Relaxed structures from a DFT study of Cd on Ga's site next to interstitial H in GaN (P63mc)

They can include metastable forms and reference structures, such as a clean host or a free molecule. Learned potentials proposed many of the starting structures, and made any amorphous part.

A periodic cell (CdGa77HN78), relaxed in HSE06:
157
Lattice="11.1469 -2.7582 5.178 -1.5924 -8.2745 10.356 6.3697 -5.5163 -10.356" pbc="T T T"
N 7.957 -6.444 -8.381
Ga 6.352 -7.356 -7.755
N 9.545 -7.359 -5.81
N 12.703 -7.359 -5.817
N 6.365 -7.35 -5.81
N 4.764 -4.608 -5.784
Ga 6.376 -9.189 -5.189
Ga 4.77 -6.441 -5.166
Ga 7.96 -6.443 -5.163
Ga 11.134 -6.437 -5.175
N 6.385 -9.182 -3.248
N 9.557 -9.192 -3.225
N 12.737 -9.193 -3.23
N 15.917 -9.199 -3.227
N 4.775 -6.442 -3.217
N 7.965 -6.436 -3.217
N 11.147 -6.436 -3.225
N 3.18 -3.683 -3.221
N 6.367 -3.677 -3.227
Ga 4.776 -10.067 -2.612
Ga 7.961 -10.105 -2.598
Ga 11.149 -10.109 -2.591
Ga 14.327 -10.114 -2.593
Ga 6.373 -7.352 -2.583
Ga 9.557 -7.352 -2.587
Ga 12.742 -7.354 -2.594
Ga 15.923 -7.364 -2.561
Ga 4.78 -4.6 -2.593
Ga 7.961 -4.593 -2.595
N 4.799 -9.919 -0.715
N 7.969 -10.087 -0.638
N 11.15 -10.109 -0.637
N 14.329 -10.11 -0.642
N 12.739 -7.353 -0.639
N 3.169 -7.324 -0.636
N 6.393 -7.313 -0.636
N 9.561 -7.344 -0.635
N 4.785 -4.598 -0.64
N 7.967 -4.583 -0.644
N 11.149 -4.599 -0.647
N 3.191 -1.862 -0.632
Cd 4.761 -11.943 -0.001
Ga 11.174 -11.947 0.002
Ga 14.331 -11.945 -0.011
Ga 3.191 -9.168 -0.011
Ga 9.568 -9.173 0.002
Ga 12.742 -9.189 -0.001
Ga 6.375 -9.146 0
Ga 4.78 -6.434 -0.006
Ga 7.974 -6.414 0
Ga 11.152 -6.432 -0.002
Ga 14.329 -6.439 0.004
Ga 3.196 -3.7 -0.003
Ga 6.373 -3.677 -0.003
Ga 8.056 -11.868 0.06
Ga 1.564 -1.04 0.057
N 14.316 -11.939 1.931
N 3.193 -9.197 1.948
N 4.778 -6.436 1.949
N 3.186 -3.68 1.949
N 6.368 -3.677 1.95
N 9.551 -3.694 1.927
N 9.546 -14.708 1.956
N 7.968 -11.946 1.978
N 11.148 -11.949 1.954
N 6.371 -9.191 1.956
N 9.553 -9.194 1.954
N 12.734 -9.19 1.951
N 1.59 -6.436 1.955
N 7.962 -6.437 1.952
N 11.145 -6.437 1.952
N 4.796 -11.965 2.15
Ga 6.382 -12.879 2.64
Ga 9.566 -12.873 2.602
Ga 12.743 -12.872 2.586
Ga 4.783 -10.111 2.619
Ga 7.958 -10.099 2.606
Ga 11.147 -10.112 2.591
Ga 14.325 -10.109 2.593
Ga 3.187 -7.36 2.58
Ga 6.369 -7.354 2.588
Ga 9.552 -7.354 2.587
Ga 12.734 -7.356 2.591
Ga 1.592 -4.595 2.581
Ga 4.778 -4.6 2.586
Ga 7.958 -4.601 2.587
Ga 11.138 -4.597 2.577
Ga 3.188 -1.848 2.599
Ga 6.365 -1.839 2.59
N 14.172 -15.742 4.461
N 9.56 -12.871 4.549
N 12.748 -12.876 4.539
N 1.598 -10.118 4.536
N 11.144 -10.115 4.543
N 3.185 -7.357 4.535
N 6.361 -7.367 4.541
N 9.547 -7.366 4.54
N 12.732 -7.349 4.544
N 1.594 -4.59 4.529
N 4.769 -4.601 4.538
N 7.931 -4.636 4.537
N 11.123 -4.61 4.537
N 6.39 -12.882 4.584
N 4.773 -10.102 4.574
N 7.959 -10.114 4.553
Ga 12.717 -14.728 5.166
Ga 4.776 -11.955 5.168
Ga 7.971 -11.952 5.193
Ga 11.158 -11.956 5.178
Ga 3.18 -9.191 5.184
Ga 6.365 -9.196 5.19
Ga 9.553 -9.201 5.181
Ga 12.73 -9.187 5.18
Ga 7.949 -6.455 5.177
Ga 11.131 -6.451 5.177
Ga 1.602 -6.426 5.151
Ga 4.776 -6.438 5.17
Ga 3.185 -3.679 5.177
Ga 6.361 -3.682 5.171
Ga 9.51 -3.704 5.173
N 12.744 -14.717 7.126
N 11.154 -11.954 7.132
N 7.968 -11.948 7.14
N 3.173 -9.187 7.141
N 6.368 -9.194 7.14
N 9.555 -9.195 7.133
N 1.601 -6.423 7.104
N 4.781 -6.431 7.124
N 7.961 -6.439 7.129
N 11.144 -6.434 7.129
Ga -0.021 -7.341 7.625
Ga 9.559 -12.873 7.761
Ga 12.752 -12.879 7.756
Ga 1.586 -10.127 7.759
Ga 4.771 -10.115 7.762
Ga 7.962 -10.111 7.768
Ga 11.147 -10.115 7.766
Ga 6.37 -7.354 7.762
Ga 9.553 -7.355 7.763
Ga 3.196 -7.342 7.757
H 1.173 -8.031 9.261
N 0.331 -7.544 9.579
N 4.774 -10.113 9.714
N 7.961 -10.108 9.718
N 11.145 -10.11 9.724
N 6.378 -7.353 9.709
N 3.213 -7.346 9.724
N 9.557 -7.348 9.715
Ga 7.966 -11.952 10.34
Ga 11.149 -11.964 10.33
Ga 6.364 -9.19 10.343
Ga 9.544 -9.183 10.342
Ga 3.196 -9.2 10.366
N 11.141 -11.963 12.282
N 6.348 -9.185 12.285
N 9.527 -9.177 12.308
Ga 7.921 -10.132 12.919

A periodic cell (CdGa77HN78), relaxed in DD-r2SCAN (18.4% exact exchange):
157
Lattice="11.0986 -2.7462 5.1569 -1.5855 -8.2385 10.3138 6.342 -5.4924 -10.3138" pbc="T T T"
N 7.922 -6.416 -8.347
Ga 6.324 -7.324 -7.722
N 6.337 -7.318 -5.786
N 9.503 -7.327 -5.786
N 12.647 -7.327 -5.793
N 4.743 -4.588 -5.76
Ga 6.348 -9.149 -5.168
Ga 11.085 -6.409 -5.153
Ga 4.749 -6.413 -5.144
Ga 7.925 -6.415 -5.141
N 9.516 -9.152 -3.211
N 12.682 -9.154 -3.217
N 15.848 -9.159 -3.214
N 6.358 -9.143 -3.235
N 4.755 -6.414 -3.203
N 7.93 -6.408 -3.203
N 11.098 -6.409 -3.212
N 3.166 -3.667 -3.208
N 6.34 -3.661 -3.214
Ga 7.927 -10.061 -2.586
Ga 11.101 -10.065 -2.58
Ga 14.264 -10.07 -2.582
Ga 4.754 -10.022 -2.601
Ga 6.345 -7.32 -2.572
Ga 9.515 -7.321 -2.575
Ga 12.687 -7.322 -2.582
Ga 4.759 -4.581 -2.581
Ga 7.927 -4.573 -2.583
Ga 15.853 -7.332 -2.55
N 4.778 -9.873 -0.712
N 11.101 -10.065 -0.634
N 14.266 -10.066 -0.639
N 7.934 -10.044 -0.635
N 3.154 -7.292 -0.632
N 6.365 -7.281 -0.633
N 9.52 -7.313 -0.632
N 12.683 -7.321 -0.636
N 4.764 -4.579 -0.637
N 7.932 -4.563 -0.641
N 11.101 -4.579 -0.644
N 3.177 -1.855 -0.629
Cd 4.747 -11.896 -0.003
Ga 11.126 -11.895 0.003
Ga 14.269 -11.893 -0.011
Ga 3.177 -9.129 -0.01
Ga 6.348 -9.106 0.001
Ga 9.526 -9.134 0.003
Ga 12.686 -9.149 -0.001
Ga 4.759 -6.407 -0.005
Ga 7.939 -6.386 0.001
Ga 11.104 -6.404 -0.001
Ga 14.267 -6.411 0.004
Ga 3.182 -3.684 -0.002
Ga 6.346 -3.661 -0.002
Ga 8.022 -11.818 0.06
Ga 1.558 -1.036 0.058
N 9.505 -14.644 1.948
N 11.099 -11.898 1.946
N 14.253 -11.887 1.923
N 3.179 -9.157 1.941
N 6.344 -9.152 1.949
N 9.512 -9.155 1.947
N 12.679 -9.15 1.943
N 1.583 -6.408 1.948
N 4.757 -6.409 1.942
N 7.928 -6.409 1.944
N 11.097 -6.409 1.945
N 3.172 -3.664 1.941
N 6.34 -3.661 1.942
N 9.509 -3.678 1.919
N 7.933 -11.894 1.97
N 4.775 -11.913 2.144
Ga 6.354 -12.823 2.63
Ga 9.525 -12.817 2.592
Ga 12.688 -12.816 2.577
Ga 4.762 -10.067 2.609
Ga 7.923 -10.056 2.597
Ga 11.098 -10.068 2.581
Ga 14.262 -10.066 2.583
Ga 3.173 -7.328 2.571
Ga 6.341 -7.322 2.578
Ga 9.51 -7.322 2.578
Ga 12.679 -7.325 2.581
Ga 1.585 -4.575 2.571
Ga 4.757 -4.58 2.577
Ga 7.924 -4.581 2.578
Ga 11.09 -4.577 2.568
Ga 3.174 -1.84 2.59
Ga 6.337 -1.831 2.581
N 14.108 -15.675 4.442
N 9.518 -12.815 4.531
N 12.692 -12.82 4.521
N 1.591 -10.074 4.518
N 7.924 -10.071 4.535
N 11.096 -10.072 4.525
N 3.171 -7.325 4.517
N 6.333 -7.335 4.523
N 9.505 -7.334 4.522
N 12.676 -7.317 4.526
N 1.587 -4.571 4.511
N 4.748 -4.582 4.52
N 7.896 -4.617 4.519
N 11.075 -4.59 4.519
N 6.362 -12.827 4.566
N 4.752 -10.058 4.556
Ga 12.662 -14.664 5.147
Ga 4.755 -11.904 5.147
Ga 1.595 -6.398 5.131
Ga 4.756 -6.41 5.15
Ga 7.937 -11.9 5.173
Ga 11.11 -11.904 5.158
Ga 3.166 -9.151 5.164
Ga 6.337 -9.156 5.17
Ga 9.511 -9.161 5.161
Ga 12.675 -9.147 5.16
Ga 7.914 -6.427 5.156
Ga 11.082 -6.423 5.157
Ga 3.171 -3.663 5.157
Ga 6.334 -3.666 5.15
Ga 9.468 -3.688 5.153
N 12.688 -14.653 7.098
N 7.933 -11.897 7.112
N 11.106 -11.902 7.103
N 6.34 -9.154 7.111
N 9.514 -9.155 7.104
N 3.159 -9.147 7.113
N 1.594 -6.396 7.076
N 4.76 -6.403 7.096
N 7.926 -6.411 7.1
N 11.096 -6.406 7.1
Ga -0.021 -7.309 7.593
Ga 9.518 -12.818 7.73
Ga 12.696 -12.823 7.726
Ga 1.58 -10.085 7.728
Ga 4.751 -10.072 7.731
Ga 7.927 -10.067 7.737
Ga 11.099 -10.071 7.735
Ga 3.183 -7.31 7.726
Ga 6.343 -7.322 7.731
Ga 9.511 -7.323 7.732
H 1.162 -7.993 9.219
N 0.326 -7.509 9.542
N 4.754 -10.07 9.675
N 7.926 -10.064 9.679
N 11.096 -10.067 9.686
N 3.2 -7.315 9.685
N 6.35 -7.321 9.67
N 9.516 -7.316 9.675
Ga 7.931 -11.9 10.299
Ga 11.101 -11.912 10.289
Ga 3.183 -9.161 10.324
Ga 6.336 -9.15 10.301
Ga 9.502 -9.143 10.301
N 11.093 -11.912 12.233
N 6.319 -9.145 12.235
N 9.485 -9.136 12.259
Ga 7.885 -10.088 12.867

A periodic cell (CdGa77HN78), relaxed in r2SCAN:
157
Lattice="11.1433 -2.7573 5.1844 -1.5919 -8.2718 10.3687 6.3676 -5.5145 -10.3687" pbc="T T T"
N 7.954 -6.442 -8.392
Ga 6.35 -7.354 -7.762
N 9.542 -7.357 -5.818
N 12.699 -7.357 -5.825
N 6.362 -7.347 -5.818
N 4.763 -4.607 -5.792
Ga 6.374 -9.186 -5.194
Ga 4.769 -6.439 -5.17
Ga 7.957 -6.441 -5.167
Ga 11.13 -6.435 -5.18
N 6.383 -9.179 -3.253
N 9.554 -9.189 -3.229
N 12.733 -9.191 -3.235
N 15.912 -9.196 -3.232
N 4.774 -6.44 -3.221
N 7.962 -6.434 -3.221
N 11.143 -6.434 -3.23
N 3.179 -3.682 -3.226
N 6.365 -3.676 -3.232
Ga 4.774 -10.062 -2.614
Ga 7.959 -10.102 -2.599
Ga 11.145 -10.106 -2.593
Ga 14.322 -10.111 -2.595
Ga 9.553 -7.35 -2.588
Ga 12.738 -7.352 -2.595
Ga 15.917 -7.362 -2.563
Ga 6.371 -7.349 -2.584
Ga 4.778 -4.599 -2.594
Ga 7.959 -4.592 -2.596
N 4.798 -9.912 -0.718
N 7.966 -10.083 -0.64
N 11.146 -10.106 -0.638
N 14.324 -10.107 -0.643
N 12.735 -7.35 -0.64
N 3.167 -7.321 -0.637
N 6.391 -7.311 -0.637
N 9.558 -7.342 -0.636
N 4.784 -4.598 -0.641
N 7.964 -4.581 -0.645
N 11.146 -4.597 -0.649
N 3.19 -1.863 -0.632
Cd 4.764 -11.942 -0.001
Ga 11.171 -11.943 0.004
Ga 14.326 -11.941 -0.01
Ga 3.19 -9.166 -0.009
Ga 9.565 -9.17 0.004
Ga 12.738 -9.186 0
Ga 6.374 -9.143 0.002
Ga 4.779 -6.433 -0.004
Ga 7.971 -6.412 0.002
Ga 11.149 -6.43 0
Ga 14.324 -6.437 0.005
Ga 3.195 -3.7 -0.001
Ga 6.371 -3.676 -0.001
Ga 8.053 -11.864 0.062
Ga 1.563 -1.04 0.059
N 14.311 -11.935 1.932
N 9.547 -3.693 1.929
N 9.543 -14.704 1.958
N 7.965 -11.942 1.98
N 11.145 -11.946 1.956
N 3.192 -9.194 1.95
N 6.369 -9.189 1.958
N 9.55 -9.191 1.956
N 12.73 -9.187 1.953
N 1.59 -6.434 1.957
N 4.776 -6.435 1.951
N 7.96 -6.435 1.953
N 11.142 -6.435 1.954
N 3.185 -3.679 1.951
N 6.366 -3.676 1.952
N 4.794 -11.961 2.155
Ga 6.38 -12.875 2.645
Ga 9.563 -12.869 2.607
Ga 12.739 -12.868 2.591
Ga 4.781 -10.108 2.624
Ga 7.955 -10.096 2.612
Ga 11.143 -10.109 2.596
Ga 14.32 -10.106 2.598
Ga 3.186 -7.358 2.585
Ga 6.367 -7.352 2.593
Ga 9.549 -7.352 2.592
Ga 12.73 -7.354 2.596
Ga 1.592 -4.594 2.586
Ga 4.777 -4.599 2.591
Ga 7.956 -4.599 2.593
Ga 11.135 -4.595 2.582
Ga 3.187 -1.848 2.604
Ga 6.362 -1.839 2.595
N 14.164 -15.739 4.464
N 12.744 -12.872 4.544
N 1.598 -10.115 4.541
N 11.141 -10.112 4.548
N 3.184 -7.355 4.54
N 6.359 -7.365 4.546
N 9.543 -7.364 4.545
N 12.728 -7.347 4.549
N 1.594 -4.589 4.534
N 4.768 -4.6 4.543
N 7.928 -4.636 4.542
N 11.119 -4.609 4.542
N 6.388 -12.878 4.589
N 9.557 -12.867 4.554
N 4.771 -10.099 4.579
N 7.956 -10.111 4.558
Ga 12.713 -14.723 5.175
Ga 4.774 -11.952 5.176
Ga 11.155 -11.952 5.186
Ga 7.969 -11.948 5.202
Ga 3.179 -9.188 5.193
Ga 6.362 -9.194 5.198
Ga 9.55 -9.198 5.189
Ga 12.726 -9.184 5.188
Ga 7.946 -6.453 5.185
Ga 1.602 -6.424 5.16
Ga 4.774 -6.436 5.178
Ga 11.127 -6.449 5.185
Ga 3.184 -3.678 5.186
Ga 6.359 -3.681 5.179
Ga 9.506 -3.704 5.181
N 12.74 -14.712 7.135
N 11.15 -11.95 7.14
N 7.965 -11.945 7.148
N 3.172 -9.184 7.15
N 6.365 -9.191 7.148
N 9.552 -9.192 7.141
N 1.6 -6.422 7.113
N 4.779 -6.429 7.132
N 7.958 -6.437 7.137
N 11.141 -6.432 7.137
Ga -0.024 -7.338 7.635
Ga 9.556 -12.869 7.772
Ga 12.747 -12.875 7.768
Ga 1.586 -10.125 7.771
Ga 4.77 -10.112 7.773
Ga 7.959 -10.108 7.779
Ga 11.144 -10.112 7.777
Ga 6.368 -7.352 7.774
Ga 9.55 -7.353 7.774
Ga 3.195 -7.34 7.769
H 1.17 -8.027 9.265
N 0.33 -7.541 9.591
N 4.773 -10.11 9.726
N 7.958 -10.105 9.729
N 11.141 -10.107 9.736
N 6.376 -7.35 9.72
N 3.214 -7.344 9.736
N 9.554 -7.345 9.726
Ga 11.146 -11.96 10.344
Ga 7.964 -11.948 10.355
Ga 3.195 -9.197 10.381
Ga 6.361 -9.187 10.357
Ga 9.541 -9.18 10.356
N 11.137 -11.959 12.297
N 6.345 -9.182 12.299
N 9.521 -9.172 12.323
Ga 7.917 -10.129 12.937
